Calculations on a B-for-Cd substitution (BCd) in cadmoselite (cadmium(II) selenide) (with the pure elements as reservoirs) with hybrid DFT (HSE06) (remark: not checked against measurements) yield a defect formation energy E^f for a mid-gap Fermi level of 2.04 eV, an energetically most favorable charge state, Fermi level halfway between VBM and CBM of 1 e and a defect formation energy at the valence band maximum (q = +1) of 1.25 eV.

With rev-vdW-DF2 with HSE06 band edges, we obtain for an Ir-for-Ga substitution (IrGa) in IGZO (space group R3m) (with the pure elements as reservoirs) (remark: not checked against measurements) a defect formation energy E^f for a mid-gap Fermi level of 5.45 eV and an energetically most favorable charge state, Fermi level halfway between VBM and CBM of 1 e.

Calculations on interstitial Cl in zinc-blende ZnSe (space group F-43m) (with the pure elements as reservoirs) with rev-vdW-DF2 with HSE06 band edges (remark: a lower state may be missing; not checked against measurements) yield a defect formation energy E^f for a mid-gap Fermi level of 1.44 eV and an energetically most favorable charge state, Fermi level halfway between VBM and CBM of 1 e.

With rev-vdW-DF2 with HSE06 band edges, we obtain for interstitial H in HfZrO4 (space group Cmmm) (with the pure elements as reservoirs) (remark: a lower state may be missing; not checked against measurements) a defect formation energy E^f for a mid-gap Fermi level of 0.04 eV and an energetically most favorable charge state, Fermi level halfway between VBM and CBM of 1 e.

With rev-vdW-DF2 with HSE06 band edges, we obtain for a P-for-O substitution (PO) in rutile titanium(IV) oxide (space group P4₂/mnm) (with the pure elements as reservoirs) (remark: an unsure finite-size correction; not checked against measurements) a defect formation energy E^f for a mid-gap Fermi level of -1.60 eV and an energetically most favorable charge state, Fermi level halfway between VBM and CBM of 7 e.

With r2SCAN with HSE06 band edges, we obtain for a C-for-Al substitution (CAl) in zinc-blende aluminum monophosphide (space group F4̄3m) (with the pure elements as reservoirs) (remark: not checked against measurements) a defect formation energy E^f for a mid-gap Fermi level of 5.05 eV and an energetically most favorable charge state, Fermi level halfway between VBM and CBM of 1 e.

With rev-vdW-DF2 with HSE06 band edges, we obtain for In on B's site in Al7BN8 (space group Cm) (an ordered alloy, with the pure elements as reservoirs) (remark: not converged with the cell's size; not checked against measurements) a defect formation energy E^f for a mid-gap Fermi level of 1.00 eV and an energetically most favorable charge state, Fermi level halfway between VBM and CBM of 0.00 e.

With r2SCAN with HSE06 band edges, we obtain for Mo on Si's site in diamond cubic Si (space group Fd-3m) (with the pure elements as reservoirs) (remark: not checked against measurements) a defect formation energy E^f for a mid-gap Fermi level of 2.84 eV and an energetically most favorable charge state, Fermi level halfway between VBM and CBM of 0.00 e.

Calculations on a vanadium-for-Cd substitution in zinc-blende cadmium(II) telluride (with the pure elements as reservoirs) with rev-vdW-DF2 with HSE06 band edges (remark: not checked against measurements) yield a defect formation energy E^f for a mid-gap Fermi level of 1.18 eV and an energetically most favorable charge state, Fermi level halfway between VBM and CBM of 1 e.

Calculations on a Be-for-Si substitution (BeSi) in 4H-carborundum (on the 2b site with 4 C neighbours at a mean 1.89 Å, with the pure elements as reservoirs) with rev-vdW-DF2 with HSE06 band edges (remark: a lower state may be missing; not checked against measurements) yield a defect formation energy E^f for a mid-gap Fermi level of 2.44 eV and an energetically most favorable charge state, Fermi level halfway between VBM and CBM of -2 e.

Calculations on interstitial B in ferroelectric LiNbO3 (space group R3c) (with the pure elements as reservoirs) with r2SCAN with HSE06 band edges (remark: a lower state may be missing; not checked against measurements) yield a defect formation energy E^f for a mid-gap Fermi level of -3.63 eV and an energetically most favorable charge state, Fermi level halfway between VBM and CBM of 3 e.

Calculations on a Ni-for-Al substitution (NiAl) in YAG (yttrium aluminium garnet) (on the 16a site with 6 O neighbours at a mean 1.92 Å, with the pure elements as reservoirs) with hybrid DFT (HSE06) (remark: a hybrid suits this metal reservoir poorly; not checked against measurements) yield a defect formation energy E^f for a mid-gap Fermi level of 4.82 eV, an energetically most favorable charge state, Fermi level halfway between VBM and CBM of -1 e, a defect formation energy at the valence band maximum (q = +1) of 4.39 eV, a defect formation energy at the valence band maximum (q = 0) of 5.87 eV and a defect formation energy at the valence band maximum (q = -1) of 7.96 eV.

With r2SCAN with HSE06 band edges, we obtain for a Gd-for-Li substitution (GdLi) in LiNbO3-type lithium metatantalate (with the pure elements as reservoirs) (remark: the guest's 4f shell is frozen; not checked against measurements) a defect formation energy E^f for a mid-gap Fermi level of -3.92 eV and an energetically most favorable charge state, Fermi level halfway between VBM and CBM of 2 e.

With rev-vdW-DF2 with HSE06 band edges, we obtain for B at an interstitial site (Bᵢ) in zirconium oxide (space group Pca2₁) (with the pure elements as reservoirs) (remark: a lower state may be missing; not checked against measurements) a defect formation energy E^f for a mid-gap Fermi level of 0.27 eV and an energetically most favorable charge state, Fermi level halfway between VBM and CBM of 3 e.

Calculations on Mo at an interstitial site (Moᵢ) in zinc-blende cadmium(II) sulfide (space group F4̄3m) (with the pure elements as reservoirs) with hybrid DFT (HSE06) (remark: a lower state may be missing; a hybrid suits this metal reservoir poorly; not checked against measurements) yield a defect formation energy E^f for a mid-gap Fermi level of 2.71 eV, an energetically most favorable charge state, Fermi level halfway between VBM and CBM of 3 e, a defect formation energy at the valence band maximum (q = +4) of -0.74 eV, a defect formation energy at the valence band maximum (q = +3) of -0.45 eV, a defect formation energy at the valence band maximum (q = +2) of 0.61 eV and a defect formation energy at the valence band maximum (q = +1) of 2.02 eV.

Calculations on a Si-for-Sn substitution (SiSn) in rutile tin(IV) oxide (space group P4₂/mnm) (with the pure elements as reservoirs) with r2SCAN with HSE06 band edges (remark: not checked against measurements) yield a defect formation energy E^f for a mid-gap Fermi level of -1.60 eV and an energetically most favorable charge state, Fermi level halfway between VBM and CBM of 0.00 e.